[DFT-r2SCAN] amorphous In-Zn-O with In:Zn = 2:1, In atom (bonded to 6 O; 3.48 Å from the defect) at an O vacancy holding one H (charge +1; as H on metal; the missing O was bonded to 1 In and 2 Zn; nearest metals Zn at 1.9 Å, In at 1.9 Å, Zn at 2.4 Å, In at 3.4 Å and In at 3.5 Å) (remark: not checked against measurements; a learned potential made the glass; without the cell's charged background, about 0.2 eV higher per unit of positive charge; with the core hole its sign may differ): initial-state contribution to the In 1s binding energy shift from the average over In atoms in the defect-free film = 0.22 eV, initial-state contribution to the In 1s binding energy shift, referenced to the same atom with no defect present = 0.07 eV
[DFT-r2SCAN] amorphous In-Ga-O with In:Ga = 2:1, In atom (bonded to 6 O; 3.84 Å from the defect) at an O vacancy (charge 0; the missing O was bonded to 2 In and 1 Ga; nearest metals Ga at 1.6 Å, In at 1.9 Å, In at 2.6 Å, Ga at 3.1 Å and In at 3.6 Å) (remark: not checked against measurements; a learned potential made the glass; with the core hole its sign may differ): initial-state contribution to the In 1s binding energy shift from the average over In atoms in the defect-free film = 0.12 eV, initial-state contribution to the In 1s binding energy shift, referenced to the same atom with no defect present = -0.07 eV
[DFT-r2SCAN] amorphous In-Ga oxide (In:Ga = 3:1), In atom (bonded to 6 O; 2.68 Å from the defect) at interstitial H (charge -1; as a hydroxyl; nearest metals In at 2.6 Å, In at 2.6 Å, In at 2.7 Å, In at 2.7 Å and In at 3.1 Å) (remark: not checked against measurements; a learned potential made the glass; metals trap two of the electrons, and in HSE06 such forms are almost never as stable as charge +1; includes a lasting rearrangement of the glass; without the cell's charged background, about 0.2 eV higher per unit of positive charge; with the core hole its sign may differ): initial-state contribution to the In 1s binding energy shift from the average over In atoms in the defect-free film = -0.14 eV, initial-state contribution to the In 1s binding energy shift, referenced to the same atom with no defect present = 0.05 eV
[DFT-r2SCAN] amorphous In-Ga-Zn oxide (In:Ga:Zn = 3:1:2), In atom (bonded to 6 O; 3.76 Å from the defect) at interstitial H (charge -1; as H on metal; nearest metals Zn at 1.6 Å, Zn at 1.8 Å, Zn at 3.0 Å, Zn at 3.6 Å and Ga at 3.7 Å) (remark: not checked against measurements; a learned potential made the glass; usually not the lowest form at this charge; includes a lasting rearrangement of the glass; without the cell's charged background, about 0.2 eV higher per unit of positive charge; with the core hole its sign may differ): initial-state contribution to the In 1s binding energy shift from the average over In atoms in the defect-free film = -0.24 eV, initial-state contribution to the In 1s binding energy shift, referenced to the same atom with no defect present = -0.31 eV